{"formula": "CsTi3O6", "sg": "C2/m", "xc": "DFT-r2SCAN", "bulk modulus [GPa]": 78}
{"formula": "Fe2GaTe", "sg": "P63/mmc", "xc": "DFT-PBEsol", "shear modulus μ [GPa]": 16, "tensile modulus [GPa]": 43}
{"formula": "BiCu3S3", "sg": "P212121", "xc": "DFT-r2SCAN", "density [g/cc]": 6.12, "decomposition energy ΔE_d (compound minus competing phases) [meV per atom]": 12, "cohesive energy [eV/atom]": 3.55, "measured": "density = 6.19 g/cm³ (wittichenite)"}
{"formula": "TiGeF6", "sg": "P1", "xc": "DFT-r2SCAN", "bulk modulus [GPa]": 12}
{"formula": "ZnAl2SnP4", "sg": "I-4", "xc": "DFT-r2SCAN", "volume [Å³ per atom]": 21.5}
{"formula": "Rb2MgSnS4", "sg": "I-42m", "xc": "r2SCAN+rVV10", "calculated energy band gap [eV]": 2.98}
{"formula": "Hf3TaC4", "sg": "Cmmm", "xc": "DFT-r2SCAN", "shear modulus μ [GPa]": 216, "tensile modulus [GPa]": 511}
{"formula": "titanium silicocarbide MAX phase", "xc": "DFT-r2SCAN", "formation energy [eV/atom]": -0.93}